First-principles data

Within WC, L21 Ni2MnGa (+1% isotropic strain within the (001) plane) is found to have a net magnetic moment of 1.0 μB/atom. Experiment gives unstrained Ni2MnGa (L21, Fm-3m) a saturation moment per atom of 1.04 μB (spontaneous magnetisation at 4.2 or 5 K). Within PBE+U, Sr5Co2CrO10 (Cm) is found to have a net magnetic moment of 0.2 μB/atom. Within MS2, Bi2RuFeO6 (Pmm2) (remark: doubtful) is found to have a net magnetic moment of 0.3 μB/atom. Within AM05, CsFe2Se3 (Cmcm) (remark: not the ground state) is found to have a net magnetic moment of 1.0 μB/atom.